| Crystal | System | Method | Remark | Result |
|---|---|---|---|---|
| N-doped Ru(0001)/bcc Ta(110) coincidence interface | one solute atom per 0.76 nm², matched at 6:5 surface cells, rotated by 19.5°, Ta strained by 0.2% and -1.8% | DFT (r2SCAN) | this method missed its lab check; an idealized interface, with no sites tried inside the Ta; the conductor would break within itself first | effect of solute on work of separation, per solute atom, Rice-Wang (positive = cohesion-enhancing, negative = embrittling), Ta-side fracture surface carrying the solute -1.27 eV; areal change in interface separation energy caused by the solute, solute left on the Ta surface -0.27 J/m2 |
| Al-site Cu at the commensurate Al3Sc(111)/TiN(111) heterointerface, N-terminated on the TiN side | one solute atom per 0.87 nm², matched at 1:4 surface cells, rotated by 0°, TiN strained by -3.4% and -3.4% | RPBE | the same calculation in r2SCAN missed its lab check; an idealized interface, with no sites tried inside the TiN; the conductor would break within itself first | solute-induced change in the work of separation per solute atom in the Rice-Wang model, solute on the Al3Sc side after fracture (negative = embrittling) 0.39 eV |
| lead at the Σ5 (310)[001] symmetric tilt grain boundary in fcc copper | one solute atom per 0.81 nm² | DFT (r2SCAN) | only its sign was checked against measurements | Rice-Wang embrittlement energy per solute atom, signed negative for embrittlers and positive for cohesion enhancers, solute at its lowest-energy site on either fracture surface -1.28 eV; change in work of separation per unit area (solute at its most stable site on either fracture surface) -0.25 J/m2 |
| Mo substituting for Sc at the Σ5 (310)[001] symmetric tilt grain boundary in L1_2-Al3Sc | one solute atom per 1.06 nm² | DFT (r2SCAN) | not checked against measurements | Rice-Wang embrittlement energy per solute atom, signed negative for embrittlers and positive for cohesion enhancers, solute at its lowest-energy site on either fracture surface 0.12 eV; change in work of separation per unit area (solute at its most stable site on either fracture surface) 0.02 J/m2; surface binding energy of the solute with respect to a substitutional site in bulk Al3Sc, most stable site on either fracture surface, negative for binding -0.61 eV |